Calculated properties

Crystal; Case; Theory; Remark; Result
In on Al's site near the interface of amorphous Al2O3 on amorphous In3GaZn2O8; 4.5 Å into the amorphous Al2O3 from interface 2, at a site bonded to 5 O, Fermi level at the VBM of amorphous In3GaZn2O8, against tetragonal In and fcc Al; r²SCAN; "one site in one model; not checked against measurements"; defect formation energy in charge state 0 4.15 eV
indium on the hafnium site near the interface of a-HfO2 on a-In3GaZn2O8; interface 2, 1.2 Å into amorphous HfO2, O coordination 6, Fermi energy at the top of the a-In3GaZn2O8 valence band, referenced to tetragonal In and hcp Hf; r²SCAN; "one site in one model; not checked against measurements"; "defect formation energy in charge state +1 7.22 eV; defect formation energy in charge state 0 7.66 eV; defect formation energy in charge state -1 7.88 eV"